DFT results

Within r²SCAN, CdPb3 (space group Pm-3m) is found to have a V/N of 29.3 A^3/atom. Within r²SCAN, Cd₂SiF₆ (space group R3m) is found to have a V/N of 18.4 A^3/atom.